tetragonal MgPdIn3 (I4mm) by r2SCAN+rVV10 => net spin moment 0.00 μB/atom
tetragonal Ga2TeS2 (I4_1md) by an optimally tuned hybrid with spin-orbit coupling => calculated VBM–CBM gap 3.44 eV